First-principles data

According to r2SCAN+rVV10, HCOOH adsorbed on hydroxylated monoclinic ZrO2(-111), with 4.5 bridging OH per nm² (coverage 0.75 per nm², intact) (remark: at best metastable, as a reacted form is lower in r2SCAN+rVV10; a bond of the surface opens) has a shortest bond from adsorbate O to surface Zr of 2.13 Å, a shortest bond from adsorbate C to surface O of 1.44 Å, a shortest hydrogen bond (O-H···O, from the adsorbate's H to the acceptor) of 1.80 Å, a largest change in C-O bond length on adsorption of 0.145 Å, a largest change in O-H bond length on adsorption of 0.014 Å and a largest change in C-H bond length on adsorption of 0.003 Å.